potassium phosphide (K3P) (P63/mmc, #194), biaxially strained by +3.6% in the (0001) plane; hybrid DFT (HSE06); calculated smallest direct gap 0.720 eV
In3GaP2Sb2 (Cm, #8); rSCAN (remark: doubtful: it includes the strain energy of another functional's geometry); formation energy -0.27 eV/atom
Ba2SrCa7Zn2 (I4mm, #107); PET-OMat-S (machine-learned potential); elastic constant C44 11.36 GPa; Poisson's ratio (Hill average) 0.257; longitudinal speed of sound in a polycrystal 3.338 km/s; transverse speed of sound in a polycrystal 1.910 km/s; elastic Debye temperature 184.3 K
ordered In0.2Al0.8Sb (Imm2, #44), biaxially strained by +1.5% in the (001) plane; PET-OMAD-S (machine-learned potential); energy relative to the unstrained cell 3.014 meV/atom; mean in-plane stress, positive in tension 1.057 GPa
SiC (I212121), at 5 GPa; DFT (r2SCAN); longest distance from C to its first shell of neighbours 1.616 Å; change in volume -2.507 %
Ti4GeC2S (P-6m2, #187), lattice parameters set to Hf4GeC2S values; rev-vdW-DF2; calculated band gap 0.00 eV
Cu3Au-type MnNi3, biaxially strained by +0.8% in the (001) plane; HSE12s (remark: doubtful: the cell isn't fully relaxed); calculated band gap 0.00 eV [experiment: unstrained MnNi3 (ordered fcc, Pm-3m): band gap 0 eV (metallic, no gap)]
ordered Hf0.5Zr0.5S2 (C2/m, #12), uniaxial strain ∥ [010]: -1.5%; r2SCAN+D3(BJ); lattice constant a 12.16 Å; lattice constant b 3.594 Å; lattice constant c 6.337 Å; density 4.843 g/cm³; mean distance to the nearest neighbour 2.535 Å; shortest distance from S to its first shell of neighbours 2.529 Å